Relaxed structures from a DFT study of these cases:
- solid Fe(C8H13SeSi)(C5H5) (C8H13SeSi has SMILES C[Si](C)(C)[Se]c1ccc[cH-]1); molecular crystal
- gaseous Fe(C8H13SeSi)(C5H5) (C8H13SeSi has SMILES C[Si](C)(C)[Se]c1ccc[cH-]1)

They can include metastable forms, forms that only their symmetry keeps from distorting, and reference structures, such as a clean host or a free molecule. Many lattices were held, and may come from another functional.

The crystal (Fe(C8H13SeSi)(C5H5)), relaxed in rev-vdW-DF2 with the lattice free:
{"group": "Pnma", "cell": {"a": 13.541, "b": 9.717, "c": 10.282}, "sites": [["C", "4c", 0.0386, 0.25, 0.8855], ["C", "4c", 0.0969, 0.25, 0.5754], ["C", "4c", 0.1252, 0.75, 0.7821], ["C", "8d", 0.0742, 0.0939, 0.2639], ["C", "8d", 0.0993, 0.1305, 0.9041], ["C", "8d", 0.1572, 0.1302, 0.5957], ["C", "8d", 0.1974, 0.1762, 0.934], ["C", "8d", 0.2453, 0.6761, 0.1286], ["Fe", "4c", 0.1537, 0.25, 0.7578], ["H", "4c", 0.0391, 0.75, 0.1421], ["H", "4c", 0.1154, 0.75, 0.8888], ["H", "8d", 0.0378, 0.5028, 0.2925], ["H", "8d", 0.0756, 0.0239, 0.8948], ["H", "8d", 0.09, 0.0921, 0.1586], ["H", "8d", 0.1315, 0.0242, 0.5873], ["H", "8d", 0.1454, 0.0999, 0.3159], ["H", "8d", 0.169, 0.6582, 0.7564], ["H", "8d", 0.1832, 0.6099, 0.1536], ["H", "8d", 0.2386, 0.6102, 0.4495], ["Se", "4c", 0.0399, 0.75, 0.4765], ["Si", "4c", 0.0017, 0.75, 0.6975]]}

A free molecule (13 C, 1 Fe, 18 H, 1 Se and 1 Si atoms), relaxed in rev-vdW-DF2:
34
pbc="F F F"
H -2.181 -0.433 -3.174
H -2.54 -0.87 -1.484
H -3.741 0.035 -2.441
H -2.366 3.057 0.265
H -2.658 1.356 0.71
H -3.858 2.235 -0.273
H -1.491 2.527 -3.917
H -1.559 3.796 -2.667
H -3.062 3.052 -3.263
H 2.998 -3.392 1.671
H 2.895 -1.461 3.573
H 3.309 -2.179 -0.737
H 3.143 0.943 2.339
H 3.387 0.498 -0.323
H -0.208 -3.226 1.331
H -0.311 -1.296 3.232
H 0.137 -2.009 -1.082
H -0.028 1.115 1.995
Se 0.35 1.251 -1.251
C -2.661 -0.086 -2.247
C -2.778 2.101 -0.092
C -2.01 2.85 -3.001
C 3.092 -2.321 1.501
C 3.037 -1.301 2.506
C 3.258 -1.681 0.229
C 3.17 -0.03 1.855
C 3.306 -0.266 0.448
C -0.148 -2.153 1.155
C -0.202 -1.132 2.161
C 0.036 -1.518 -0.116
C -0.052 0.138 1.516
C 0.098 -0.098 0.104
Si -1.916 1.535 -1.662
Fe 1.554 -1.038 1.137

A free molecule (13 C, 1 Fe, 18 H, 1 Se and 1 Si atoms), relaxed in rev-vdW-DF2:
34
pbc="F F F"
H 0.653 2.3 3.052
H 0.934 2.619 1.321
H 0.081 3.825 2.318
H -3.122 2.298 -0.077
H -1.473 2.617 -0.674
H -2.296 3.823 0.348
H -2.212 1.552 4.064
H -3.585 1.551 2.927
H -2.835 3.09 3.418
H 0.916 -3.308 1.019
H 3.204 -3.109 -0.426
H -1.169 -3.309 -0.709
H 2.529 -2.983 -3.049
H -0.173 -3.111 -3.225
H 3.108 0.217 -1.627
H 1.022 0.215 -3.356
H 2.109 -0.053 0.893
H -1.268 -0.055 -1.907
Se -1.117 -0.329 1.347
C 0.215 2.743 2.145
C -2.15 2.742 0.185
C -2.627 2.037 3.167
C 0.988 -3.276 -0.066
C 2.195 -3.166 -0.83
C -0.115 -3.276 -0.981
C 1.839 -3.099 -2.216
C 0.411 -3.167 -2.309
C 2.056 0.152 -1.357
C 0.952 0.152 -2.272
C 1.535 0.009 -0.03
C -0.255 0.008 -1.514
C 0.103 -0.082 -0.125
Si -1.429 1.94 1.722
Fe 0.975 -1.569 -1.176
